DFT results

CaZn2Al2 [P4/nmm] was studied in PET-OMat-S (machine-learned potential), where its bulk modulus K equals 57 GPa. Sn3Ge4C [No. 156] (ε_[0001] = -1%, uniaxial) was studied in r²SCAN, where its volume per atom equals 24 Å³ per atom. RbAlCl6 [No. 1] was studied in vdW-DF3-opt1 (remark: doubtful), where its CBM effective mass equals 3.08 m0. Ca2MoO5 [No. 5] (under an applied pressure of 3 GPa) was studied in AK13, where its computed band gap equals 3.4 eV. BaCuTe2 [No. 119] was studied in HSE06, where its computed band gap equals 0.0 eV. Zr3Ti2Zn [No. 123] was studied in HISS (remark: without LO-TO splitting), where its highest optical phonon frequency at Γ equals 243 cm^-1. Within r²SCAN, platinum digermanide [No. 58] (ε_[001] = +3.6%, uniaxial) is found to have a D(E) averaged from about 0.2 eV below to about 0.2 eV above EF of 0.419 states/eV per atom, a strain-induced change in total energy of 3.640 meV atom⁻¹ and a uniaxial normal stress (compression negative) of 1.547 GPa. As2STeSe [No. 10] (fixed Sb2STeSe cell) was studied in r²SCAN+rVV10 (remark: doubtful: the gap is so narrow that the bands may be crossed or inverted), where its computed minimum vertical band gap equals 0.390 eV.